1. GeS6Sn2 [R-3, No. 148], 1 GPa: rev-vdW-DF2 CBM effective mass 0.36 mₑ
2. Al2CCo2Y2 [C2/m, No. 12]: GGA-PBEsol electronic DOS in a window of about ±0.2 eV centered on the Fermi energy 0.523 states/eV per atom
3. LiNi4Sb2 [R-3m, No. 166]: MS1 electronic DOS in a window of about ±0.2 eV centered on the Fermi energy 0.702 states/eV per atom
4. AcAuO6Te [P312, No. 149]: SevenNet-l3i5 (machine-learned potential) (remark: without LO-TO splitting) highest optical phonon frequency at Γ 624 cm-1